Relaxed structures from a DFT study of these cases:
- an O vacancy with added S near the interface of amorphous SiO2 on amorphous InGaZnO4
- an O vacancy near the interface of amorphous SiO2 on amorphous InGaZnO4

They can include metastable forms and reference structures, such as a clean host or a free molecule. Learned potentials proposed many of the starting structures, and made any amorphous part.

A periodic cell (Ga20In20O149SSi35Zn20, charge +2), relaxed in r2SCAN:
245
Lattice="11 0 0 0 11 0 0 0 26.3236" pbc="T T T"
O 4.788 10.296 0.046
Si 9.364 10.073 0.109
O 7.673 9.962 0.204
O 6.785 1.88 0.402
O 9.825 0.531 0.497
O 4.692 3.734 0.53
Zn 8.959 2.172 0.572
Zn 0.484 5.689 0.591
O 1.586 7.411 0.552
Ga 6.323 0.151 0.73
S 1.628 2.78 0.693
O 2.165 10.397 0.82
In 5.498 5.782 0.91
O 9.582 5.984 0.919
O 6.723 7.453 1.152
O 10.061 9.007 1.155
In 8.713 7.529 1.896
Ga 0.936 8.678 1.904
Zn 3.184 3.889 2.037
O 9.2 3.119 2.239
In 1.913 0.922 2.267
O 1.051 4.841 2.378
O 6.059 10.79 2.499
O 4.393 5.392 2.684
Zn 4.628 9.375 2.715
O 2.694 8.432 2.874
Ga 10.78 3.596 2.997
O 10.921 7.482 3.112
O 6.078 2.836 3.184
O 0.749 10.253 3.165
O 3.52 10.899 3.389
Zn 7.92 2.444 3.463
O 3.272 2.522 3.458
O 0.657 2.091 3.648
Zn 3.686 6.963 3.741
O 8.172 8.529 3.675
Ga 5.627 4.497 3.82
Zn 7.414 10.274 3.851
In 5.053 1.214 4.028
O 7.073 5.623 3.953
Zn 0.767 5.952 4.024
Ga 2.252 9.801 4.204
O 8.596 0.792 4.274
O 5.152 8.209 4.262
O 10.351 4.508 4.612
In 10.67 0.585 4.736
In 9.938 8.188 4.819
Zn 6.852 7.399 4.873
O 2.456 6.127 4.968
Ga 2.506 2.191 5.129
O 6.192 10.881 5.293
O 1.788 0.501 5.463
O 4.804 4.575 5.466
In 8.398 4.923 5.452
O 7.298 3.125 5.627
O 2.7 8.968 5.749
O 10.627 9.806 5.818
O 4.237 1.872 5.936
O 8.609 6.958 5.914
Zn 5.039 9.293 5.979
O 0.212 6.978 6.095
O 1.889 3.528 6.312
Ga 3.19 4.95 6.301
In 7.898 1.197 6.375
O 10.102 1.823 6.397
Zn 10.882 3.63 6.402
Ga 1.925 7.481 6.513
Ga 5.654 3.486 6.755
O 6.227 7.93 6.952
In 2.043 10.453 7.295
O 9.449 4.758 7.355
O 3.035 6.358 7.472
Ga 10.009 6.62 7.513
O 8.196 10.48 7.496
Ga 4.511 0.959 7.647
O 4.282 10.133 7.592
O 6.145 1.804 7.65
O 6.602 4.894 7.691
Zn 10.058 9.801 7.672
O 4.027 3.881 7.909
Ga 7.531 8.808 7.907
O 1.563 8.606 8.203
O 2.766 1.228 8.285
O 9.233 8.11 8.331
Zn 10.346 1.634 8.396
Ga 2.399 3.019 8.427
Zn 5.658 6.592 8.361
O 8.495 2.204 8.524
O 0.33 10.981 8.518
Ga 7.97 4.02 8.638
O 0.555 3.231 8.742
O 0.371 6.146 8.776
In 2.291 6.938 9.409
Ga 6.821 1.443 9.452
O 4.357 7.618 9.494
O 6.859 9.076 9.621
O 5.058 0.684 9.741
Ga 10.775 4.666 9.65
Zn 4.844 4.107 9.831
In 4.778 9.591 9.767
O 6.625 3.275 9.965
O 8.945 4.885 9.977
Zn 0.924 9.61 9.975
O 3.132 3.044 10.238
O 6.271 6.083 10.428
O 3.477 5.558 10.586
O 2.827 10.095 10.73
O 10.323 10.306 10.845
O 7.7 0.68 10.913
In 3.129 1.111 10.903
In 8.387 9.541 10.928
O 1.368 8.004 11.082
Ga 7.917 5.863 11.223
O 0.541 4.97 11.314
Ga 4.775 6.729 11.32
O 9.795 2.507 11.398
Zn 2.372 4.26 11.525
O 8.936 7.337 11.665
Ga 10.588 0.88 11.816
In 7.775 2.696 11.824
O 1.279 1.59 11.936
O 4.767 8.506 12.034
O 5.742 2.518 12.384
In 0.152 6.903 12.357
Zn 10.608 3.829 12.597
O 7.608 4.666 12.599
In 2.698 8.953 12.726
O 7.583 9.47 12.869
O 3.612 1.084 12.999
O 4.564 5.721 13.067
O 9.903 0.042 13.377
O 2.188 6.874 13.373
Si 5.096 1.508 13.515
O 2.443 4.171 13.453
Ga 5.742 9.18 13.54
O 10.219 5.491 13.604
Zn 8.513 7.884 13.593
O 5.938 0.125 13.66
Zn 7.91 0.215 13.713
O 10.406 8.392 13.685
O 1.351 10.189 13.737
In 5.949 4.247 13.882
Si 3.109 5.626 13.891
In 1.911 2.01 13.955
O 8.215 2.104 13.998
O 10.856 2.67 14.111
Si 10.824 9.891 14.141
O 6.622 7.709 14.37
O 4.069 9.222 14.499
O 5.051 2.546 14.738
Si 9.47 2.552 14.965
Si 9.768 5.457 15.161
O 8.65 6.65 15.37
O 9.098 4.034 15.51
O 6.371 5.27 15.546
O 3.439 5.652 15.471
Si 6.997 6.714 15.621
O 10.349 10.037 15.693
O 2.149 2.017 15.927
O 0.062 5.713 16.067
Si 4.045 9.69 16.078
O 9.729 1.555 16.196
O 5.37 10.595 16.261
O 7.885 10.787 16.43
O 2.727 10.512 16.489
Si 9.489 0.019 16.649
O 4.387 3.737 17.045
Si 3.594 5.125 17.006
O 6.654 7.408 17.027
Si 2.464 1.002 17.12
O 4.22 8.446 17.073
Si 6.504 0.194 17.228
O 6.294 1.794 17.362
O 2.089 4.978 17.603
Si 0.582 5.563 17.585
Si 4.95 2.529 17.934
Si 5.264 7.504 17.872
O 3.776 1.414 17.991
O 4.469 6.108 17.959
O 1.233 0.966 18.158
O 0.566 7.064 18.197
O 9.901 10.791 18.18
O 10.571 4.607 18.415
O 6.482 10.544 18.708
Si 10.9 0.761 19.026
O 10.066 2.131 19.236
O 5.742 8.094 19.308
O 5.335 3.084 19.409
O 2.592 8.182 19.529
Si 1.143 7.463 19.642
Si 10.319 3.649 19.695
Si 5.879 9.622 19.887
O 4.352 10 20.294
O 0.281 0.112 20.444
O 3.115 4.08 20.4
O 0.152 8.479 20.418
O 1.331 6.108 20.488
O 0.631 3.608 20.629
Si 4.69 3.873 20.648
O 9.066 4.197 20.592
O 5.302 5.369 20.827
Si 3.324 8.869 20.809
Si 1.76 4.662 21.031
O 6.731 9.774 21.243
Si 0.604 9.78 21.288
O 4.039 7.679 21.668
O 2.176 9.619 21.666
O 4.906 3.029 22.016
Si 5.031 6.448 22.002
Si 8.759 4.018 22.168
O 7.486 3.074 22.419
O 6.481 7.028 22.372
O 1.905 4.836 22.631
O 10.827 9.85 22.683
O 6.06 0.841 22.819
Si 6.755 10.378 22.766
Si 6.09 2.439 22.942
O 10.091 3.458 22.872
O 8.908 8.065 22.852
O 8.504 5.434 22.98
O 8.333 10.633 23.093
Si 7.84 6.918 23.193
O 4.4 5.612 23.27
Si 9.444 9.509 23.395
Si 2.97 5.053 23.808
O 6.105 9.39 23.852
O 0.774 2.281 24.371
Si 10.578 3.397 24.409
O 5.835 2.871 24.492
O 3.084 3.574 24.517
O 2.442 6.216 24.819
O 7.569 6.91 24.807
O 2.994 0.831 25.041
Si 2.25 2.284 25.034
O 9.73 9.462 24.981
O 10.945 4.851 25.09
O 2.863 9.005 25.096
O 9.194 3.092 25.246
In 8.757 5.24 25.529
In 6.235 8.45 25.639
Si 2.799 7.499 25.752
Si 3.188 10.409 25.884
Si 6.012 3.184 26.063
O 4.36 7.266 26.242
O 6.957 4.512 26.307

A periodic cell (Ga20In20O149SSi35Zn20, charge +2), relaxed in r2SCAN:
245
Lattice="11 0 0 0 11 0 0 0 26.3236" pbc="T T T"
O 4.803 10.304 0.042
Si 9.375 10.074 0.112
O 7.684 9.964 0.207
O 6.803 1.88 0.405
O 9.841 0.531 0.495
O 4.711 3.724 0.528
Zn 8.973 2.171 0.573
Zn 0.48 5.694 0.597
O 1.586 7.418 0.552
Ga 6.335 0.153 0.737
S 1.639 2.801 0.71
O 2.182 10.414 0.827
In 5.508 5.788 0.906
O 9.575 5.996 0.912
O 6.72 7.464 1.155
O 10.066 9.009 1.163
In 8.709 7.534 1.898
Ga 0.935 8.67 1.915
Zn 3.265 3.837 2.014
O 9.193 3.111 2.245
In 1.915 0.924 2.277
O 1.013 4.848 2.38
O 6.067 10.787 2.505
O 4.409 5.383 2.68
Zn 4.637 9.367 2.723
O 2.695 8.424 2.877
Ga 10.77 3.59 3.005
O 10.92 7.477 3.12
O 6.074 2.83 3.187
O 0.754 10.248 3.169
O 3.528 10.887 3.396
Zn 7.917 2.433 3.469
O 3.276 2.504 3.463
O 0.656 2.088 3.652
Zn 3.686 6.95 3.735
O 8.173 8.524 3.683
Ga 5.638 4.495 3.827
Zn 7.416 10.268 3.861
In 5.057 1.205 4.039
O 7.082 5.621 3.961
Zn 0.761 5.944 4.035
Ga 2.257 9.793 4.206
O 8.598 0.786 4.283
O 5.154 8.197 4.266
O 10.35 4.499 4.626
In 10.674 0.58 4.744
In 9.937 8.184 4.826
Zn 6.854 7.394 4.883
O 2.457 6.12 4.967
Ga 2.511 2.187 5.137
O 6.191 10.871 5.3
O 1.792 0.498 5.468
O 4.807 4.57 5.469
In 8.399 4.916 5.464
O 7.297 3.118 5.629
O 2.706 8.964 5.753
O 10.636 9.799 5.823
O 4.241 1.87 5.945
O 8.611 6.953 5.923
Zn 5.035 9.284 5.984
O 0.216 6.969 6.095
O 1.893 3.524 6.317
Ga 3.193 4.948 6.303
In 7.903 1.195 6.384
O 10.105 1.816 6.404
Zn 10.885 3.623 6.413
Ga 1.927 7.478 6.516
Ga 5.653 3.48 6.76
O 6.23 7.926 6.957
In 2.045 10.449 7.299
O 9.451 4.753 7.364
O 3.038 6.355 7.473
Ga 10.011 6.615 7.517
O 8.203 10.473 7.496
O 4.282 10.128 7.599
Ga 4.513 0.954 7.656
O 6.148 1.799 7.657
O 6.606 4.89 7.692
Zn 10.063 9.795 7.677
O 4.03 3.879 7.914
Ga 7.534 8.805 7.912
O 1.562 8.601 8.203
O 2.767 1.226 8.29
O 9.237 8.105 8.336
Zn 10.348 1.629 8.405
Ga 2.401 3.017 8.431
Zn 5.662 6.588 8.366
O 8.497 2.201 8.53
O 0.333 10.976 8.524
Ga 7.97 4.017 8.645
O 0.557 3.228 8.745
O 0.375 6.141 8.778
In 2.292 6.936 9.411
Ga 6.822 1.442 9.459
O 4.358 7.615 9.497
O 6.862 9.076 9.624
O 5.058 0.681 9.747
Ga 10.776 4.663 9.654
Zn 4.844 4.104 9.836
In 4.78 9.588 9.773
O 6.626 3.274 9.97
O 8.947 4.883 9.982
Zn 0.925 9.609 9.981
O 3.132 3.043 10.242
O 6.274 6.083 10.431
O 3.479 5.557 10.59
O 2.828 10.093 10.735
O 7.7 0.679 10.919
In 3.129 1.11 10.908
In 8.387 9.542 10.935
O 10.323 10.305 10.853
O 1.369 8.002 11.084
Ga 7.919 5.862 11.229
O 0.541 4.969 11.318
Ga 4.777 6.727 11.323
O 9.795 2.506 11.403
Zn 2.372 4.259 11.529
O 8.938 7.336 11.67
Ga 10.589 0.879 11.823
In 7.775 2.693 11.832
O 1.279 1.59 11.941
O 4.769 8.505 12.036
O 5.742 2.518 12.388
In 0.152 6.903 12.36
Zn 10.608 3.829 12.601
O 7.609 4.665 12.603
In 2.699 8.951 12.73
O 7.585 9.47 12.876
O 3.612 1.084 13.003
O 4.565 5.72 13.07
O 9.905 0.043 13.385
O 2.189 6.874 13.377
Si 5.096 1.508 13.519
O 2.444 4.171 13.457
Ga 5.744 9.18 13.543
O 10.221 5.491 13.607
Zn 8.514 7.884 13.598
O 5.939 0.125 13.663
Zn 7.911 0.214 13.727
O 10.408 8.392 13.691
O 1.353 10.188 13.74
In 5.949 4.245 13.887
Si 3.111 5.626 13.895
In 1.912 2.012 13.96
O 8.216 2.105 14.005
O 10.857 2.671 14.114
Si 10.826 9.891 14.146
O 6.621 7.706 14.372
O 4.07 9.222 14.501
O 5.051 2.544 14.743
Si 9.472 2.554 14.969
Si 9.77 5.459 15.165
O 8.651 6.651 15.373
O 9.101 4.035 15.516
O 3.442 5.654 15.474
O 6.373 5.268 15.551
Si 6.997 6.713 15.624
O 10.354 10.037 15.699
O 2.145 2.019 15.933
O 0.064 5.718 16.07
Si 4.047 9.69 16.081
O 9.733 1.556 16.201
O 5.373 10.595 16.263
O 7.888 10.789 16.428
O 2.73 10.515 16.491
Si 9.492 0.021 16.652
O 4.39 3.738 17.048
Si 3.596 5.125 17.009
O 6.655 7.409 17.029
Si 2.465 1.003 17.124
O 4.221 8.447 17.076
Si 6.507 0.194 17.228
O 6.296 1.794 17.363
O 2.091 4.978 17.605
Si 0.585 5.567 17.588
Si 4.953 2.529 17.936
Si 5.265 7.505 17.874
O 3.777 1.416 17.994
O 4.47 6.109 17.962
O 1.235 0.963 18.164
O 0.574 7.069 18.199
O 9.899 10.796 18.185
O 10.573 4.613 18.419
O 6.49 10.544 18.707
Si 10.901 0.764 19.031
O 10.07 2.136 19.24
O 5.746 8.095 19.309
O 5.341 3.084 19.411
O 2.601 8.189 19.53
Si 1.153 7.467 19.643
Si 10.324 3.655 19.698
Si 5.887 9.623 19.888
O 4.363 10.006 20.298
O 0.279 0.114 20.45
O 3.12 4.073 20.401
O 0.162 8.48 20.422
O 1.345 6.11 20.486
O 0.636 3.613 20.632
Si 4.695 3.873 20.649
O 9.073 4.205 20.597
O 5.301 5.372 20.826
Si 3.332 8.876 20.811
Si 1.768 4.664 21.032
O 6.745 9.774 21.241
Si 0.61 9.783 21.292
O 4.045 7.686 21.671
O 2.183 9.628 21.666
O 4.915 3.033 22.018
Si 5.036 6.452 22
Si 8.767 4.022 22.173
O 7.496 3.074 22.419
O 6.49 7.029 22.363
O 1.914 4.84 22.631
O 10.836 9.848 22.688
O 6.07 0.841 22.812
Si 6.765 10.378 22.764
Si 6.1 2.439 22.94
O 10.101 3.464 22.877
O 8.916 8.064 22.855
O 8.507 5.435 22.991
O 8.342 10.632 23.098
Si 7.842 6.922 23.194
O 4.409 5.62 23.272
Si 9.453 9.507 23.4
Si 2.976 5.066 23.81
O 6.111 9.39 23.846
O 0.785 2.291 24.382
Si 10.587 3.404 24.414
O 5.849 2.866 24.491
O 3.091 3.591 24.527
O 2.445 6.234 24.812
O 7.563 6.916 24.807
Si 2.259 2.301 25.047
O 9.739 9.457 24.986
O 3.008 0.85 25.053
O 10.951 4.859 25.093
O 2.87 9.019 25.104
O 9.203 3.097 25.25
In 8.763 5.247 25.522
In 6.235 8.46 25.64
Si 2.801 7.51 25.755
Si 3.2 10.424 25.889
Si 6.032 3.181 26.06
O 4.361 7.27 26.245
O 6.965 4.517 26.302

A periodic cell (Ga20In20O149SSi35Zn20, charge +2), relaxed in r2SCAN:
245
Lattice="11 0 0 0 11 0 0 0 26.3236" pbc="T T T"
O 4.317 7.348 0.003
O 6.509 4.435 0.14
Si 9.431 10.037 0.097
O 4.512 2.683 0.181
S 1.506 2.837 0.183
O 7.752 9.917 0.201
O 9.923 0.503 0.425
O 6.943 1.762 0.414
Zn 8.973 2.073 0.618
Zn 0.355 5.813 0.635
O 1.534 7.473 0.565
Ga 6.401 0.056 0.779
O 2.441 10.669 0.801
In 5.423 5.97 1.088
O 9.438 5.968 1.124
O 6.793 7.465 1.063
O 10.069 8.989 1.193
In 8.68 7.605 2.016
Ga 0.844 8.623 2.028
In 1.806 1.029 2.211
O 8.935 3.201 2.175
O 0.819 4.818 2.336
O 5.987 10.724 2.508
O 4.318 5.356 2.674
Zn 4.493 9.408 2.757
O 2.612 8.458 2.902
Ga 10.511 3.624 2.959
Zn 2.59 4.388 3.013
O 5.909 2.808 3.106
O 0.703 10.275 3.099
O 10.795 7.496 3.199
O 0.323 2.016 3.33
O 3.438 10.964 3.415
Zn 7.774 2.438 3.481
O 2.97 2.565 3.474
Ga 5.559 4.461 3.823
O 8.063 8.539 3.762
Zn 3.549 7.044 3.912
Zn 7.306 10.271 3.937
In 4.998 1.195 4.048
O 6.97 5.628 3.956
Zn 0.488 5.943 4.186
Ga 2.148 9.896 4.227
O 8.486 0.791 4.257
O 5.053 8.196 4.274
O 10.183 4.459 4.616
O 2.39 5.689 4.609
In 10.563 0.612 4.694
Zn 6.746 7.375 4.949
In 9.818 8.242 4.92
Ga 2.503 2.165 5.25
O 6.063 10.86 5.319
O 1.68 0.531 5.427
O 7.175 3.089 5.528
O 4.721 4.564 5.456
In 8.248 4.9 5.524
O 2.588 8.95 5.712
O 10.649 9.829 5.821
O 4.216 1.89 5.932
O 8.557 6.922 5.934
Zn 4.959 9.286 6.021
O 0.178 6.936 6.054
O 1.795 3.522 6.315
Ga 3.083 4.949 6.276
In 7.874 1.241 6.41
O 10.042 1.811 6.362
Zn 10.799 3.597 6.434
Ga 1.731 7.653 6.685
Ga 5.546 3.479 6.767
O 6.183 7.916 6.946
O 9.406 4.738 7.346
O 2.903 6.417 7.32
In 1.944 10.515 7.317
O 8.159 10.427 7.36
Ga 9.947 6.58 7.52
O 6.08 1.816 7.639
O 6.604 4.881 7.599
O 4.157 10.118 7.598
Ga 4.472 0.926 7.717
Zn 10.012 9.847 7.709
O 3.941 3.948 7.901
Ga 7.495 8.802 7.905
O 2.709 1.288 8.18
O 9.211 8.109 8.278
O 1.494 8.646 8.251
Zn 10.292 1.65 8.449
Zn 5.686 6.575 8.401
O 0.282 0.011 8.526
O 8.427 2.199 8.471
Ga 2.345 3.044 8.471
O 0.502 3.247 8.75
Ga 7.907 4.007 8.663
O 0.357 6.137 8.738
In 2.268 6.924 9.428
O 4.313 7.593 9.442
Ga 6.747 1.468 9.459
O 6.826 9.1 9.603
O 4.977 0.684 9.696
Ga 10.739 4.682 9.667
In 4.732 9.567 9.805
O 6.567 3.305 9.931
Zn 4.787 4.078 9.898
O 8.912 4.917 9.937
Zn 0.88 9.653 10.078
O 3.088 3.018 10.247
O 6.269 6.109 10.404
O 3.459 5.532 10.583
O 2.808 10.106 10.748
O 7.622 0.685 10.857
O 10.265 10.345 10.888
In 3.093 1.113 11.008
In 8.319 9.633 10.968
O 1.369 7.979 11.083
Ga 7.903 5.846 11.246
O 0.518 4.981 11.31
Ga 4.766 6.702 11.328
O 9.73 2.51 11.402
Zn 2.324 4.242 11.548
O 8.931 7.314 11.664
Ga 10.543 0.905 11.878
In 7.712 2.608 11.879
O 1.24 1.625 11.974
O 4.768 8.501 11.984
O 5.662 2.499 12.328
In 0.127 6.91 12.365
Zn 10.534 3.839 12.591
O 7.576 4.621 12.579
In 2.693 8.923 12.739
O 7.589 9.487 12.902
O 4.564 5.712 13.048
O 3.567 1.095 13.067
O 2.187 6.864 13.377
O 9.9 0.061 13.451
Si 5.078 1.522 13.523
O 2.447 4.168 13.466
Ga 5.762 9.182 13.506
O 5.913 0.13 13.628
O 10.207 5.499 13.619
Zn 8.514 7.882 13.574
O 10.41 8.397 13.701
O 1.361 10.18 13.711
Zn 7.883 0.177 13.935
In 5.936 4.207 13.909
Si 3.116 5.623 13.884
In 1.881 2.04 14.018
O 8.198 2.107 14.039
O 10.837 2.7 14.117
Si 10.842 9.894 14.146
O 6.599 7.681 14.334
O 4.081 9.196 14.46
O 5.073 2.516 14.77
Si 9.463 2.571 14.981
Si 9.76 5.469 15.178
O 8.649 6.663 15.38
O 9.094 4.048 15.543
O 6.378 5.261 15.547
O 3.463 5.651 15.459
Si 6.99 6.709 15.589
O 10.44 10.041 15.725
O 2.054 2.022 16
Si 4.065 9.674 16.032
O 0.058 5.715 16.087
O 9.757 1.576 16.214
O 5.421 10.536 16.223
O 7.935 10.793 16.31
O 2.772 10.53 16.43
Si 9.542 0.03 16.627
O 4.42 3.728 17.027
Si 3.622 5.106 16.983
O 6.648 7.422 16.991
O 4.202 8.43 17.033
Si 2.48 0.982 17.128
Si 6.556 0.171 17.154
O 6.334 1.762 17.311
O 2.119 4.929 17.576
Si 0.628 5.549 17.581
Si 5.258 7.499 17.824
Si 4.995 2.508 17.883
O 4.47 6.103 17.945
O 3.815 1.403 17.969
O 1.307 0.814 18.232
O 0.666 7.052 18.192
O 9.877 10.801 18.177
O 10.64 4.611 18.465
O 6.608 10.51 18.628
Si 10.933 0.693 19.043
O 10.19 2.112 19.26
O 5.746 8.095 19.258
O 5.426 3.074 19.351
O 2.689 8.263 19.474
Si 1.302 7.435 19.612
Si 10.445 3.623 19.722
Si 5.969 9.617 19.806
O 4.47 10.082 20.241
O 1.636 6.059 20.379
O 0.21 0.006 20.472
O 3.228 3.889 20.526
O 0.29 8.357 20.475
Si 4.829 3.852 20.614
O 0.739 3.607 20.679
O 9.237 4.138 20.692
O 5.291 5.407 20.731
Si 3.425 8.959 20.745
Si 1.906 4.629 21.04
O 6.857 9.706 21.147
Si 0.676 9.708 21.298
O 4.166 7.781 21.601
O 2.271 9.685 21.615
Si 5.122 6.517 21.891
O 5.24 3.077 21.977
O 6.624 6.986 22.224
Si 8.951 3.9 22.253
O 7.814 2.784 22.433
O 1.979 4.929 22.634
O 6.165 0.734 22.739
O 10.938 9.703 22.721
Si 6.858 10.268 22.677
Si 6.338 2.32 22.862
O 9.023 7.896 22.937
O 8.49 5.279 23.004
O 10.271 3.432 23.097
O 8.427 10.477 23.068
O 4.489 5.766 23.213
Si 7.891 6.781 23.162
Si 9.543 9.367 23.41
O 6.156 9.28 23.731
Si 3.079 5.197 23.758
O 6.091 2.76 24.421
O 3.337 3.707 24.411
Si 10.445 3.613 24.684
O 2.498 6.291 24.819
O 7.451 6.791 24.756
O 3.318 0.901 24.934
O 9.805 9.366 25.003
O 2.873 9.083 25.133
O 0.557 2.474 25.2
O 10.758 5.096 25.226
Si 3.329 2.455 25.406
O 8.996 3.289 25.404
In 6.257 8.458 25.561
In 8.452 5.29 25.822
Si 2.769 7.576 25.785
Si 3.364 10.49 25.831
Si 6.063 2.925 26.01
O 4.966 10.239 26.236

A periodic cell (Ga20In20O149SSi35Zn20, charge +2), relaxed in r2SCAN:
245
Lattice="11 0 0 0 11 0 0 0 26.3236" pbc="T T T"
O 6.826 4.582 0.012
O 7.643 9.988 0.144
Si 9.335 10.037 0.096
O 4.66 3.644 0.335
O 9.837 0.5 0.396
O 6.811 1.888 0.401
O 2.321 0.044 0.604
Zn 8.946 2.091 0.645
S 3.575 2.381 0.583
Zn 0.414 5.783 0.621
O 1.504 7.486 0.569
Ga 6.27 0.158 0.685
In 5.417 5.898 0.956
O 9.495 6 1.012
O 6.671 7.524 1.117
O 9.958 8.999 1.222
In 8.599 7.53 1.965
Ga 0.776 8.579 2.024
O 8.908 3.214 2.199
O 0.892 4.676 2.203
In 1.913 1.027 2.346
O 5.986 10.744 2.437
O 4.359 5.378 2.654
Zn 4.6 9.35 2.776
Ga 10.531 3.599 2.9
O 2.627 8.42 2.865
Zn 2.645 4.323 2.968
O 5.902 2.8 3.124
O 0.736 10.224 3.083
O 0.294 1.954 3.213
O 10.802 7.418 3.177
O 3.476 10.898 3.393
Zn 7.771 2.425 3.501
O 2.974 2.539 3.618
O 8.062 8.507 3.732
Ga 5.583 4.477 3.807
Zn 3.582 6.984 3.821
Zn 7.33 10.264 3.854
O 7.017 5.612 3.953
In 5.001 1.178 4.056
Zn 0.531 5.906 4.192
Ga 2.186 9.803 4.191
O 8.504 0.77 4.251
O 5.061 8.153 4.291
O 10.245 4.426 4.577
O 2.417 5.637 4.575
In 10.588 0.59 4.664
Zn 6.771 7.357 4.949
In 9.825 8.212 4.875
O 6.082 10.812 5.265
O 1.699 0.51 5.411
Ga 2.543 2.139 5.38
O 7.216 3.066 5.532
O 4.758 4.547 5.454
In 8.295 4.874 5.499
O 2.61 8.94 5.718
O 10.639 9.805 5.783
O 8.588 6.897 5.922
O 4.276 1.861 5.973
O 0.205 6.923 6.034
Zn 4.985 9.268 6.023
O 10.084 1.794 6.34
Ga 3.125 4.947 6.26
In 7.914 1.218 6.404
O 1.825 3.529 6.383
Zn 10.827 3.582 6.43
Ga 1.754 7.633 6.68
Ga 5.583 3.46 6.771
O 6.21 7.9 6.951
O 9.441 4.72 7.326
O 2.937 6.407 7.31
In 1.977 10.494 7.305
O 8.175 10.421 7.38
Ga 9.969 6.568 7.5
O 6.128 1.786 7.646
O 6.636 4.866 7.597
O 4.184 10.106 7.604
Ga 4.504 0.913 7.75
Zn 10.034 9.825 7.677
O 3.987 3.937 7.912
Ga 7.515 8.79 7.915
O 2.724 1.291 8.15
O 1.51 8.629 8.241
O 9.233 8.093 8.267
Zn 10.33 1.635 8.445
Zn 5.696 6.562 8.398
O 8.47 2.19 8.469
Ga 2.369 3.051 8.475
O 0.305 10.986 8.503
Ga 7.936 3.993 8.657
O 0.38 6.119 8.722
O 0.522 3.228 8.782
In 2.276 6.922 9.428
O 4.322 7.589 9.445
Ga 6.785 1.454 9.455
O 6.842 9.088 9.612
O 4.994 0.68 9.705
Ga 10.754 4.677 9.668
In 4.748 9.56 9.818
O 6.597 3.291 9.931
Zn 4.813 4.073 9.898
O 8.925 4.933 9.921
Zn 0.884 9.657 10.068
O 3.107 3.014 10.251
O 6.262 6.088 10.403
O 3.458 5.53 10.583
O 2.813 10.11 10.749
O 7.634 0.679 10.87
O 10.272 10.36 10.878
In 3.098 1.115 11.02
In 8.333 9.627 10.979
O 1.364 7.987 11.075
Ga 7.906 5.846 11.235
O 0.519 4.99 11.315
Ga 4.763 6.701 11.328
O 9.726 2.524 11.407
Zn 2.325 4.24 11.545
O 8.924 7.32 11.664
Ga 10.541 0.917 11.874
In 7.707 2.612 11.879
O 1.239 1.633 11.975
O 4.766 8.502 11.986
O 5.654 2.509 12.328
In 0.123 6.921 12.365
Zn 10.525 3.855 12.594
O 7.577 4.629 12.577
In 2.685 8.932 12.738
O 7.584 9.487 12.908
O 3.561 1.104 13.079
O 4.557 5.72 13.053
O 9.893 0.07 13.444
O 2.179 6.874 13.368
Si 5.075 1.532 13.527
O 2.441 4.177 13.467
Ga 5.752 9.191 13.511
O 5.908 0.138 13.623
O 10.199 5.514 13.625
Zn 8.502 7.881 13.58
O 10.398 8.406 13.701
O 1.351 10.185 13.717
Zn 7.878 0.183 13.926
In 5.934 4.217 13.908
Si 3.106 5.635 13.884
In 1.87 2.052 14.018
O 8.187 2.112 14.038
O 10.825 2.711 14.118
Si 10.83 9.903 14.149
O 6.577 7.695 14.346
O 4.066 9.216 14.46
O 5.076 2.526 14.773
Si 9.45 2.582 14.98
Si 9.741 5.481 15.179
O 8.626 6.673 15.377
O 9.074 4.059 15.537
O 3.431 5.68 15.462
O 6.357 5.271 15.55
Si 6.967 6.72 15.597
O 10.416 10.056 15.726
O 2.031 2.033 16
Si 4.046 9.694 16.033
O 0.027 5.73 16.102
O 9.743 1.591 16.216
O 5.399 10.562 16.221
O 7.916 10.812 16.321
O 2.749 10.542 16.442
Si 9.523 0.047 16.633
O 4.378 3.748 17.012
Si 3.586 5.131 16.985
O 6.63 7.425 17.004
O 4.191 8.45 17.033
Si 2.454 0.998 17.134
Si 6.533 0.196 17.155
O 6.31 1.788 17.306
O 2.084 4.953 17.584
Si 0.593 5.579 17.598
Si 5.238 7.516 17.833
Si 4.966 2.533 17.868
O 4.44 6.123 17.949
O 3.793 1.422 17.967
O 1.282 0.85 18.241
O 0.641 7.095 18.185
O 9.861 10.827 18.185
O 10.594 4.655 18.492
O 6.577 10.54 18.632
Si 10.909 0.723 19.057
O 10.156 2.139 19.283
O 5.393 3.115 19.328
O 5.725 8.122 19.264
O 2.679 8.298 19.485
Si 1.291 7.47 19.603
Si 10.407 3.654 19.746
Si 5.948 9.645 19.815
O 1.643 6.073 20.318
O 4.453 10.104 20.268
O 0.197 0.023 20.481
O 0.283 8.373 20.493
O 3.208 3.884 20.578
Si 4.812 3.874 20.607
O 0.724 3.633 20.666
O 5.246 5.435 20.717
O 9.217 4.165 20.753
Si 3.413 8.976 20.768
Si 1.883 4.662 21.024
O 6.843 9.749 21.152
Si 0.661 9.728 21.316
O 4.156 7.796 21.625
O 2.256 9.7 21.638
O 5.274 3.092 21.944
Si 5.09 6.511 21.91
Si 8.989 3.921 22.328
O 6.608 6.926 22.254
O 7.824 2.842 22.558
O 1.903 5.029 22.604
O 10.925 9.734 22.743
Si 6.843 10.297 22.689
O 6.17 0.773 22.791
Si 6.324 2.361 22.895
O 9.01 7.933 22.871
O 10.342 3.442 23.087
O 8.553 5.313 23.126
O 8.414 10.506 23.077
O 4.439 5.734 23.211
Si 7.889 6.83 23.186
Si 9.521 9.387 23.414
Si 3.002 5.211 23.747
O 6.141 9.276 23.709
O 5.977 2.841 24.426
O 3.166 3.684 24.355
O 3.007 0.82 24.55
Si 10.691 3.509 24.668
O 2.476 6.32 24.819
O 7.516 6.894 24.785
Si 2.534 2.33 24.968
O 0.925 2.491 25.026
O 9.736 9.336 25.015
O 10.952 5.03 25.19
O 2.752 9.118 25.168
O 9.261 3.203 25.424
In 8.706 5.297 25.602
In 6.222 8.496 25.568
Si 3.239 10.602 25.673
Si 2.739 7.603 25.787
Si 6.13 3.16 25.972
O 4.841 10.378 26.098
O 4.295 7.379 26.297
